First-principles data

[PBEsol] germanium telluride [No. 160], polar rhombohedral structure, in biaxial tension in (10-10), equal strains in the plane, free along its normal (remark: not checked against measurements; in r2SCAN an instability sets in before the peak): ideal biaxial strength (first peak of the true stress) = 4.83 GPa, engineering biaxial strain at the peak stress = 16 %
[RPBE] niobium nitride [No. 225], in biaxial tension in (111), equal strains in the plane, free along its normal (remark: not checked against measurements; in r2SCAN the structure is unstable, or nearly so, even before it's strained; earlier instabilities weren't tested): ideal biaxial strength (first peak of the true stress) = 33.5 GPa, engineering biaxial strain at the peak stress = 14 %